Simulation summary

compound & symmetry & case & functional & remark & specific surface energy [J m-2] \\
\hline
monoclinic Ba₄As₂Te & Cc & (130) surface & r2SCAN+rVV10 & may be polar & 0.7 \\
MnP-type ZrTe & Pnma & (211) surface & DFT (r2SCAN) & - & 0.9 \\
orthorhombic Al₁₂La₁₁O₃₅ & Amm2 & (011) surface & DFT (r2SCAN) & - & 1.4 \\
cubic Sn₂Rh₃RuFe₂ & Pn3̄m & (221) surface & DFT (r2SCAN) & - & 1.7 \\
malayaite (SnCaSiO₅) & - & (100) surface & r2SCAN+rVV10 & - & 1.0 \\
tetragonal ordered Sn₀.₂₅Ge₀.₂₅Si₀.₅ & I4̄2d & (001) surface & DFT (r2SCAN) & - & 1.1 \\
BaSr2PtBO2N & P4/nmm & (001) surface & r2SCAN+rVV10 & - & 0.6 \\
orthorhombic BaGe & P2₁2₁2₁ & (102) surface & DFT (r2SCAN) & - & 0.5 \\